Q: What does transition-state theory with Eckart tunneling on ωB97M-V//ωB97X-D3(BJ) give for the gas-phase reaction SiCl(CH3)3 + N2H4 → SiCl(CH3)2(NHNH2) + CH4 (remark: this method missed its lab check on rates)?
A: The log10 of the reaction probability per collision (100 °C, high-pressure limit) is -35.2, the log10 of the reaction probability per collision (200 °C, high-pressure limit) is -29.1, the log10 of the reaction probability per collision (300 °C, high-pressure limit) is -25.0 and the log10 of the reaction probability per collision (400 °C, high-pressure limit) is -22.1.

Task: estimate the ωB97X-D3(BJ) result for gaseous Hf(NH2)4⁺ (doublet, cation of: tetraamidohafnium).
Answer: zero-point energy 2.668 eV

Task: estimate the RPBE + harmonic transition-state theory on rescaled r2SCAN geometries and vibrations result for diffusion of interstitial Ar in CuAl2 (I4/mcm) (along [001], the fastest diffusion direction) (remark: not checked against measurements; the small cell strains the interstitial, raising its energy; the small cell strains the saddle, raising its energy; one saddle of the network is mostly a move of host atoms, with an assumed prefactor; most of the impurity would be trapped at vacancies, so a measured diffusivity would be lower).
Answer: log10 of the diffusivity in m²/s (100 °C) -9.5, log10 of the diffusivity in m²/s (400 °C) -8.5, log10 of the diffusivity in m²/s (800 °C) -8.0, activation energy of diffusion (Arrhenius slope at 400 °C) 0.18 eV and log10 of the diffusion prefactor D0 in m²/s (400 °C) -7.1

Q: What does r²SCAN give for a Ga dangling bond back-bonded to three N atoms near the interface of Si3N4 on the polar faces of Al0.25Ga0.75N (0.6 Å into the Al0.25Ga0.75N from interface 1, the metal face, (0001), of Al0.25Ga0.75N against Si3N4, total charge 0, reaction: Ga-H + HF → Ga-F + H2) (remark: one path at one site in one model; the bonds that change differ from those named; the start was held apart, and is no minimum; not checked against measurements)?
A: The energy of the initial state relative to the neutral passivated site alone and HF in the gas is 1.87 eV.

Q: What does ωB97M-V/SMD//B3LYP-D4 with no outer waters give for the aqueous [Sb(C2O4)(OH)2]⁻ ion (seesaw, singlet, ligand bound by 2 carboxyl O; ligand, in any protonation state: oxalate)?
A: The HOMO energy is -9.713 eV, the LUMO energy (may be a diffuse state) is 0.778 eV, the continuum solvation energy is -286.5 kJ/mol and the dipole moment (about the center of mass) is 13.17 D.

Task: estimate the LAK on r2SCAN geometries result for a Zn atom (bonded to 4 O; 2.62 Å from the defect) at interstitial H (charge -1; as a hydroxyl; nearest metals Ga at 2.4 Å, In at 2.4 Å, Zn at 2.6 Å, In at 2.8 Å and In at 3.1 Å) in amorphous In-Ga-Zn-O (In:Ga:Zn = 10:1:1) (remark: such values missed their lab check; a learned potential made the glass; metals trap two of the electrons, and in HSE06 such forms are almost never as stable as charge +1; includes a lasting rearrangement of the glass).
Answer: quadrupole coupling C_Q of ⁶⁷Zn 10.7 MHz

Task: estimate the optB88-vdW//rev-vdW-DF2 result for the reaction Rh(CH2CHCHCH2)(Cp)* → Rh(CH2CHCHCH2)* + (Cp)* on Rh(211) (remark: this method puts whole depositions too far uphill).
Answer: reaction energy (each species adsorbed separately) -1.20 eV

Q: What does r2SCAN+rVV10 give for initially bare monoclinic HfO2(-111), after replacing 1.5 O per nm² by 2 Br each (1.31 nm² cell)?
A: The mean Bader charge (added Br bonded to 2 Hf) is -0.65 e and the mean Br-Hf bond length (added Br bonded to 2 Hf) is 2.819 Å.

Q: What does HSE06 ΔSCF on r2SCAN+rVV10 geometries give for a surface O atom (bonded to In, and to C and Al of the adsorbate; 0.7 Å above the adsorbate-free surface's top heavy atom) beside reacted AlMe2Cl (split into CH3AlCl (on O) and CH3 (on O)) on bare amorphous InGaZnO4 (coverage 0.86 per nm²) (remark: its lab check passed, but had no case like this; one small patch, and a learned potential made the glass; other products may be lower)?
A: The core-level O 1s binding energy (from the vacuum level of the adsorbate-free surface, calibrated to one measured line) is 538.19 eV and the core-level O 1s binding-energy shift (relative to the substrate's own line) is 2.14 eV.

Task: estimate the rev-vdW-DF2 result for the Cu(100) slab with a single As-for-Cu substitution at 5.4 Å depth (remark: this method missed its lab check on pure metals).
Answer: substitution energy (As taken from gaseous AsH3 minus 3/2 H2, Cu returned to solid Cu) -0.61 eV

Task: estimate the ωB97M-V/SMD//B3LYP-D4 result for the splitting of the Si–O linkage of SiF3-OSi(NH2)3 (a molecular model of silicon oxynitride) by the F⁻ anion in aqueous media (3 additional explicit H₂O, etchant at 1 mol L⁻¹, associative reaction path) (remark: this method missed its lab check; no saddle was found, so a constrained structure stands in for it).
Answer: electronic energy of the first transition state relative to the separated reactants (Si-F forms) -37.9 kJ/mol

Q: What does scalar-relativistic r2SCAN give for an isolated pair of neutral S and In atoms (lowest electronic state found, classical scattering by the repulsive part of the potential, In striking S at rest, by laboratory energy) (remark: not checked against measurements)?
A: The nuclear stopping cross section (at 458 eV) is 624 eV Å², the nuclear stopping cross section (at 1374 eV) is 1140 eV Å² and the nuclear stopping cross section (at 4581 eV) is 2020 eV Å².

Task: estimate the transition-state theory on CCSD(T)//PBE0-D3(BJ) result for the gas-phase reaction In(iPr)Cl2 → InHCl2 + propene (remark: not checked against measurements).
Answer: log10 of the high-pressure rate constant in s⁻¹ (200 °C) -10.4, log10 of the high-pressure rate constant in s⁻¹ (300 °C) -6.3 and log10 of the high-pressure rate constant in s⁻¹ (400 °C) -3.4

Task: estimate the harmonic transition-state theory on optB88-vdW//rev-vdW-DF2 result for the loss of one H atom from adsorbed CH2CHCHCH to the Ru(10-11) surface, leaving CH2CHCHC* and H* (remark: the same calculation in rev-vdW-DF2 missed its lab check on barriers).
Answer: log10 of the forward rate constant in s⁻¹ (200 °C) 11.2, log10 of the forward rate constant in s⁻¹ (300 °C) 11.5, log10 of the forward rate constant in s⁻¹ (400 °C) 11.7 and log10 of the backward rate constant in s⁻¹ (300 °C, per site at unit coverages) 5.8

Task: estimate the ωB97M-V//ωB97X-D3(BJ) result for the gas-phase reaction SiClBrI⁻ → SiClI⁻ + Br (remark: not checked against measurements).
Answer: dissociation energy at 0 K 3.83 eV

Q: What does HSE give for Mo-substitutional Au in freestanding ML 2H-MoS2 (remark: not checked against measurements)?
A: The formation energy when neutral (from fcc Au and bcc Mo) is 7.59 eV.